Ge (germanium), complex formed by a F interstitial and substitutional Si, at the measured lattice, charge +1, atom: Si with 1 F at 1.69 Å and 3 Ge at 2.38 Å, part of the defect
functional: HSE06 ΔSCF on r²SCAN geometries
remark: such values missed their lab check; one k-point can split like atoms by about 0.3 eV; the frozen core may make Si's shifts 10 to 20% too large
Si 2p core-level shift with respect to Si_Ge in the 0 charge state: 1.29 eV

clean monoclinic HfO2(001), ordered monolayer of the alcohol C18H38O (R-OH → RO* + H*, R = octadecyl, H* on a surface anion), 2-molecule cell, 2.53 molecules/nm²
functional: BEEF-vdW on rev-vdW-DF2 geometries
remark: this kind of calculation missed its lab check; such changes were mostly too negative
work function shift ΔΦ on coating (vacuum-level step, excluding band bending): -1.09 eV

reduced-density amorphous InGaZnO4 (ρ = 5.24 g cm⁻³), O atom (bonded to 1 In and 2 Ga at 1.84 to 2.10 Å), pristine, quenched model 7
functional: r2SCAN
remark: such values missed their lab check; a learned potential made the glass
¹⁷O quadrupole coupling constant (C_Q): 4.81 MHz
EFG tensor asymmetry: 0.30

second transition state in the aqueous cleavage of the Y-O bond of Y(OH)2(H2O)-OSi(OH)3 (a cluster model of a silicate of Y) by HF2⁻, 3 further explicit waters, etchant at 1 mol/L, a path on which the metal first binds the new group; at this point: Y-F forms
functional: ωB97M-V/SMD//B3LYP-D4
Wiberg bond order (WBO) of the yttrium–oxygen bond to the leaving group: 0.63
IAO atomic charge at the Y centre: 1.51 e
partial charge on the leaving oxygen from intrinsic atomic orbital analysis: -1.01 e
Y-F WBO (bond being formed): 0.09

otherwise H-passivated Si(001)-2×1 surface, reaction SiH2CH3* + H* → SiH2* + CH4(g) (elimination from an adsorbed fragment; the group's CH3 leaves with the other site's H) at the two atoms of one dimer (Si-SiH2CH3 and Si-H), 2.36 nm² supercell
functional: HSE06-D3(BJ)//r²SCAN+rVV10
remark: not checked against measurements; the path's product lies well above the lowest
energy of reaction to the separated products: 2.28 eV
energy change of reaction up to the adsorbed products: 2.15 eV
energy of desorption of the gaseous product: 0.13 eV

Ta(CH3O) adsorbed on Si-terminated TaSi2(10-12)
functional: RPBE//rev-vdW-DF2
remark: the same calculation in rev-vdW-DF2 missed its lab check
energy of formation from Ta(s), CH4(g), H2O(g) and H2(g): -0.10 eV

clean C54-TiSi2(001) surface, tricarbonyl(trimethylenemethane)ruthenium adsorbed on a full inhibitor layer of acetylacetone (enol) (bound by Hacac → C5H7O2* + H*; 2.6 per nm²), surface cell area 1.57 nm²
functional: r²SCAN+rVV10
remark: the slab has a lower form
shortest C–H distance between the molecule and an inhibitor (C in the molecule, H in the inhibitor): 2.64 angstrom
elevation of the precursor's Ru above the highest non-hydrogen atom of the undisturbed layer: 2.0 angstrom
net Bader charge of the adsorbed molecule: -0.04 e

aqueous cleavage of the B-N bond of B(OH)2-NHB(NH2)2 (a cluster model of boron nitride) by water (helped by H3PO4), explicit solvation by 3 further H2O, 1 mol dm⁻³ etchant, associative mechanism as an alternative to the lowest route found
functional: PBE0-D3(BJ)/SMD//B3LYP-D4
remark: this method missed its lab check
activation free energy at 25 °C (largest rise from the reactants or any earlier minimum): 48.7 kJ mol⁻¹

amorphous SiO2 surface with an OH density of 4.1 nm⁻², diethyl sulfide adsorbed, lateral cell area 1.45 nm², under 10 Pa of gas
functional: transition-state theory on rev-vdW-DF2//r²SCAN+rVV10
remark: not checked against measurements; one patch of a glass that a learned potential made; the slab has a lower form
log10(θ) at adsorption-desorption equilibrium for the intact molecule, 250 °C, reactions ignored: -3.5

the gas-phase dissociative ionization e⁻ + FeO(OH) → FeO + OH⁺ + 2 e⁻
functional: r²SCAN-D4//ωB97X-D3(BJ)
remark: not checked against measurements; a ground state's spin is unsure
thermodynamic threshold energy at 0 K: 16.79 eV

clean cobalt (0001) surface, reaction Ru(tmm)(CO)3 → Ru(tmm)(CO)2* + CO* (Ru(tmm)(CO)3 = tricarbonyl(trimethylenemethane)ruthenium) at a full inhibitor layer of aniline (bound by aniline → C6H6N* + ½ H2; 2.0 per nm²), less one molecule per cell,, surface cell area 1.47 nm²
functional: optB88-vdW//r²SCAN+rVV10
remark: not checked against measurements
reaction energy from the separated reactants to the adsorbed products: -3.30 eV

the gas-phase dissociation CHF2Br⁺ → CF2Br + H⁺
functional: ωB97M-V//ωB97X-D3(BJ)
remark: not checked against measurements
dissociation energy D_0: 6.84 eV

amorphous oxide of Ga and Zn in the atomic ratio 5:1, Ga atom (bonded to 4 O; 2.31 Å from the defect) at an O vacancy (charge +2; the missing O was bonded to 3 Ga; nearest metals Ga at 2.3 Å, Ga at 2.3 Å, Ga at 2.6 Å, Ga at 2.8 Å and Ga at 3.5 Å)
functional: r2SCAN
remark: not checked against measurements; a learned potential made the glass; without the cell's charged background, about 0.2 eV higher per unit of positive charge; with the core hole its sign may differ
Ga 1s binding energy shift without final-state effects, relative to the Ga average in the defect-free film: 0.18 eV
defect-induced initial-state shift in the Ga 1s binding energy of the same atom: 0.20 eV

anatase TiO2:Ca,H (1 Ca replacing Ti, 2 interstitial H, 16-formula-unit cell), most stable configuration found, fully relaxed cell, C2 symmetry, ideal anatase axes with a ≤ b
functional: PBEsol on r²SCAN+rVV10 geometries
remark: not checked against measurements
avg. O Born effective charge (BEC, aa component): -3.04 e
mean O BEC along b: -3.04 e
average dynamical effective charge of oxygen in the c direction: -2.71 e
avg. H Born effective charge (BEC, aa component): 0.56 e
mean H BEC along b: 0.56 e
average dynamical effective charge of hydrogen in the c direction: 0.36 e

the gas-phase ion-pair formation e⁻ + As(OEt) → As⁻ + OEt⁺ (rearranged) + e⁻
functional: PBE0-D3(BJ)//ωB97X-D3(BJ)
remark: not checked against measurements
thermodynamic threshold energy at 0 K: 8.24 eV

bare CoSi2(111), ending in a Si-Co-Si trilayer, Cl atom (in Cl3Ti; bonded to Ti, and to Si of the surface; one of 2 alike) of reacted TiCl4 (split into Cl3Ti (on Co and Si) and Cl (on Co and Si)), coverage 0.91 per nm²
functional: PBEsol ΔSCF on r²SCAN+rVV10 geometries
remark: its lab check passed, but had no case like this; other products may be lower
Fermi-referenced Cl 2p3/2 XPS binding energy calibrated to a single measured peak: 198.77 eV